DFT results

| Formula | Method | Remark | Activation energy for migration of the Al–vacancy pair on Rh sites along [001] [eV] | Activation energy for migration of the Al–vacancy pair on Rh sites along [1-30] [eV] | Al interstitial(cy) migration barrier along [1-30] [eV] |
|---|---|---|---|---|---|
| Al diffusion along the Σ5 (310)[001] symmetric tilt grain boundary in fcc Rh | DFT-r2SCAN | this method missed its lab check | 0.87 | 0.93 | 2.00 |